Computed values

We ran HSE06 on Sr2SnSbP (Cm) and found that its alloy formation enthalpy from the Cmc21 parent compounds Sr2SnSb2 and Sr2SnP2 is 28.88 meV atom⁻¹.